Simulation summary

Compound, System, Functional, First reactant's reacting Sc–C bond length [angstrom], MBO of the reacting Sc–C bond in reactant 1, net charge on the Sc atom in reactant 1 by Hirshfeld partitioning [e], Length of the hydrogen–chlorine bond that reacts in the second reactant [angstrom], Mayer bond order of the reacting H-Cl bond in the second reactant
gas-phase protolysis Sc(Me-amd)Cp2 + HCl → Sc(Me-amd)CpCl + CpH, "Me-amd: N,N'-dimethylacetamidinate", ωB97X-D3(BJ), 2.47, 1.74, 0.42, 1.28, 0.99